DFT results

Within HSE06 with spin-orbit coupling, Sr2CaSbN in P4/mmm is found to have a minimum direct gap minus fundamental gap from HSE06 with spin-orbit coupling of 0.00 eV and a SOC-induced band gap narrowing (HSE06) of 0.12 eV.